Compound & Space group & Case & Functional & Remark & Result \\
\hline
Ge & - & - & HSE06 & - & computed widest DOS gap near the Fermi level E$_{F}$ 0.924 eV; computed highest occupied to lowest unoccupied eigenvalue gap 0.924 eV \\
Cu$_{4}$GeSe$_{8}$SnZn$_{2}$ & C2, monoclinic & - & PBEsol & - & crystallographic density D$_{x}$ 5.675 g cm⁻³; average nearest-neighbour interatomic distance 2.404 Å; lattice constant a 7.946 Å; cell parameter along the b axis 11.19 Å; c lattice constant 7.949 Å; lattice angle β of the conventional cell 90.01 ° \\
InMgY & P31m, trigonal & point defect Mn$_{\mathrm{Mg}}$, 1 in 9 & PBEsol & - & substitution energy E$_{sub}$ 1.19 eV \\
CoHfRhSc & F$\bar{4}$3m, cubic & (1 1 0) face, 4.5 Å film & HSE06 & - & density of states within about 0.2 eV of the Fermi energy 0.552 states/eV per atom; spin polarisation near the Fermi level -22.62 %; highest spin moment of any atom 1.715 Bohr magnetons \\
Ta4WC5 & - & (100) film, about 14 Å thick ({211} on the underlying cubic axes), with V for the outermost Ta & PBEsol & - & magnetization M 0.05 μ_B/atom \\
Zn2SiO4 & I-42m & - & BEEF-vdW & - & bulk modulus B$_{0}$ 100 GPa \\
Fr$_{2}$I$_{6}$Th & P$\bar{3}$m1, trigonal & (0001) face, 13.7 Å film & PET-MAD-S 1.6+D3(BJ) (machine-learned potential) & - & surface energy σ 0.11 J/m2 \\
B$_{2}$PSb & R3m, rhombohedral & (11$\bar{2}$0) face, 3.5 Å film & rev-vdW-DF2 & - & E$_{vac}$ − E$_{VBM}$ 5.54 eV \\
CrMoV₂(110) surface & Fm3̄m & d_slab = 6.3 Å & HSE06 & - & work function φ 4.87 eV \\
CdHgTe2 & P3m1 & (11-20) surface, 9.2 Å film & HSE06 & - & average nearest-neighbour interatomic distance 2.779 Å; z$_{max}$ − z$_{min}$ of the slab's atomic positions 7.365 Å; minimum nearest-neighbour distance 2.753 Å \\
PtNi3Si4 & P21/m & (010) surface, 8.5 Å film & vdW-DF-cx & doubtful: it includes the strain energy of another functional's geometry & surface energy σ 2.17 J/m2 \\
C$_{6}$Cd$_{2}$N$_{6}$Os & P$\bar{3}$1m, trigonal & - & HSE06 & - & computed widest DOS gap near the Fermi level E$_{F}$ 3.762 eV; computed highest occupied to lowest unoccupied eigenvalue gap 3.762 eV \\
CdPbSe$_{4}$Sn$_{2}$ & Pm, monoclinic & - & rVV10 & - & lattice constant a 4.347 Å; cell parameter along the b axis 4.315 Å; c lattice constant 12.02 Å \\
PtSe$_{2}$ & R$\bar{3}$m, rhombohedral & two-dimensional structure, 1 layer & r2SCAN+rVV10 & - & E$_{vac}$ − E$_{VBM}$ 5.95 eV \\
HfZrCN & P4mm & - & PBEsol & - & density of states within about 0.4 eV of the Fermi energy 0.238 states/eV per atom \\
CSc$_{2}$ & P$\bar{3}$m1, trigonal & - & HSE06 & - & density of states within about 0.2 eV of the Fermi energy 0.550 states/eV per atom; mean magnitude of the group velocity on the Fermi surface 2.725 10⁵ m/s \\
MgSc5Ni4 & P4/mmm & (110) surface, 6.7 Å film & HSE06 & doubtful: it includes the strain energy of another functional's geometry & surface energy σ 1.29 J/m2 \\
HfN$_{2}$SiZr$_{3}$ & C2, monoclinic & - & r2SCAN & - & lattice constant a 6.895 Å; cell parameter along the b axis 9.622 Å; c lattice constant 4.884 Å; crystallographic density D$_{x}$ 7.384 g cm⁻³; average nearest-neighbour interatomic distance 2.223 Å; mean separation ⟨d⟩ between silicon and its 6 closest neighbors 2.492 Å \\
beta-HgS & F$\bar{4}$3m, cubic & point defect Ni$_{\mathrm{Hg}}$, 1 in 16 & PBEsol & - & substitution energy E$_{sub}$ 0.44 eV \\
AgPd$_{2}$Sn & Fm$\bar{3}$m, cubic & (1 1 0) face, 6.8 Å film & r2SCAN & - & computed band gap E$_{g}$ 0.00 eV \\
Pd$_{3}$RhTe$_{6}$ & R3, rhombohedral & point defect In$_{\mathrm{Pd}}$ (site 2 of 3), 1 in 12 & HSE06 & doubtful & density of states within about 0.4 eV of the Fermi energy 0.396 states/eV per atom \\
Au$_{3}$Sn$_{3}$Zn & R$\bar{3}$, rhombohedral & - & PET-OMAD-S (machine-learned potential) & - & V/N 22.1 Å³ per atom \\
AgGa$_{5}$Mg$_{4}$ & P4/mmm, tetragonal & (1 0 1) face, 11.9 Å film & r2SCAN & - & average nearest-neighbour interatomic distance 2.732 Å; z$_{max}$ − z$_{min}$ of the slab's atomic positions 11.53 Å; minimum nearest-neighbour distance 2.549 Å \\
MgCu4Sn & F-43m & Sb substituting for Sn, 1 in 4 & PET-OMat-S (machine-learned potential) & - & substitution energy E$_{sub}$ 0.32 eV \\